Calculations on Fe2(SeO3)3·H2O in P21/c with r2SCAN+U yield a mean atoms-in-molecules (AIM) charge on Fe of 2.00 e, a mean atoms-in-molecules (AIM) charge on H of 0.63 e, a mean atoms-in-molecules (AIM) charge on Se of 2.13 e and a mean atoms-in-molecules (AIM) charge on O of -1.16 e. With DFT (r2SCAN), we obtain for Sc3Mn3Al7Si5 in P63/mmc a mean atoms-in-molecules (AIM) charge on Sc of 1.48 e, a mean atoms-in-molecules (AIM) charge on Mn of -1.24 e, a mean atoms-in-molecules (AIM) charge on Al of 0.75 e and a mean atoms-in-molecules (AIM) charge on Si of -1.19 e. Calculations on La4Ge3 in I-43d with DFT (r2SCAN) yield a mean atoms-in-molecules (AIM) charge on La of 1.40 e and a mean atoms-in-molecules (AIM) charge on Ge of -1.87 e. With DFT (r2SCAN), we obtain for Sr₂Rh₃As₂ in C2/m a mean atoms-in-molecules (AIM) charge on Sr of 1.35 e, a mean atoms-in-molecules (AIM) charge on Rh of -0.55 e and a mean atoms-in-molecules (AIM) charge on As of -0.53 e.